{"compound": "La4NiRh", "space_group": "P21/m", "method": "DFT-r2SCAN", "DOS at EF [per eV per atom]": 1.10}
{"compound": "MgHfIr2", "space_group": "Fm-3m", "method": "DFT-r2SCAN", "DOS at EF [per eV per atom]": 0.052}
{"compound": "HfPd5In2", "space_group": "I4/mmm", "method": "DFT-r2SCAN", "DOS at EF [per eV per atom]": 0.22}
{"compound": "CaGaRh", "space_group": "Pnma", "method": "DFT-r2SCAN", "DOS at EF [per eV per atom]": 0.41}
{"compound": "YNiBi2", "space_group": "P4/nmm", "method": "DFT-r2SCAN", "DOS at EF [per eV per atom]": 0.54}
{"compound": "BaOs2P2", "space_group": "I4/mmm", "method": "DFT-r2SCAN", "DOS at EF [per eV per atom]": 0.34}
{"compound": "Bi2Si2Zr5", "space_group": "Cmce", "method": "DFT-r2SCAN", "DOS at EF [per eV per atom]": 0.65}
{"compound": "AgCl5Cs2Rb", "space_group": "Cmc21", "method": "r2SCAN+rVV10", "DOS at EF [per eV per atom]": 0.35}
{"compound": "Ti4NbMn5", "space_group": "P4/mmm", "method": "DFT-r2SCAN", "DOS at EF [per eV per atom]": 0.75}
{"compound": "B2Co5MnSc2", "space_group": "P4/mbm", "method": "DFT-r2SCAN", "DOS at EF [per eV per atom]": 0.33}
{"compound": "Sr3Pt3Al", "space_group": "Cmcm", "method": "DFT-r2SCAN", "DOS at EF [per eV per atom]": 0.43}
{"compound": "Co4S8Zn", "space_group": "F-43m", "method": "DFT-r2SCAN", "DOS at EF [per eV per atom]": 0.89}